DFT results

formula, space group, theory, calculated band-gap energy [eV]
hexagonal Sc2O2S, P63/mmc, HSE06, 3.18